Task: estimate the ωB97X-D3(BJ) result for gaseous 1,3-C4F6⁺ (doublet, cation of: hexafluoro-1,3-butadiene).
Answer: minimum Hirshfeld spin population on any C atom 0.10 and highest Hirshfeld-partitioned spin population at a single C center 0.24

Task: estimate the ωB97X-D3(BJ) result for gaseous C7F8⁻ (doublet, anion of: octafluorotoluene).
Answer: minimum Hirshfeld spin population on any C atom 0.03 and highest Hirshfeld-partitioned spin population at a single C center 0.36

Task: estimate the ωB97X-D3(BJ) result for gaseous 2-C4F8⁺ (doublet, cation of: (E)-octafluoro-2-butene).
Answer: minimum Hirshfeld spin population on any C atom 0.01 and highest Hirshfeld-partitioned spin population at a single C center 0.33

Q: What does ωB97X-D3(BJ) give for gaseous CF3C≡CF⁻ (doublet, anion of: tetrafluoropropyne)?
A: The minimum Hirshfeld spin population on any C atom is 0.05 and the highest Hirshfeld-partitioned spin population at a single C center is 0.53.

Q: What does ωB97X-D3(BJ) give for gaseous 2-C5F8⁻ (doublet, anion of: octafluoro-2-pentyne)?
A: The minimum Hirshfeld spin population on any C atom is 0.02 and the highest Hirshfeld-partitioned spin population at a single C center is 0.38.

Q: What does ωB97X-D3(BJ) give for gaseous c-C5F10⁺ (doublet, cation of: decafluorocyclopentane)?
A: The minimum Hirshfeld spin population on any C atom is 0.00 and the highest Hirshfeld-partitioned spin population at a single C center is 0.24.